{"compound": "BCl3 adsorbed on bare Si(111), with adatoms and rest atoms (2×2)", "system": "coverage 0.65 per nm², intact", "method": "RPBE-D3//r2SCAN+rVV10", "remark": "the same calculation in r2SCAN+rVV10 missed its lab check; at best metastable, as a reacted form is lower in r2SCAN+rVV10", "ΔE_ads (negative means binding) [eV]": -1.22}
{"compound": "SiH2Cl2 on Si-terminated NiSi2(111) with 15.6 Ni atoms per nm² preadsorbed", "system": "slab area 1.15 × 10⁻¹⁴ cm² per cell", "method": "RPBE//rev-vdW-DF2", "remark": "the same calculation in rev-vdW-DF2 missed its lab check on clean surfaces; an adsorbed state may be short-lived; it may split as it lands", "binding energy to the surface (negative if bound) [eV]": -0.85}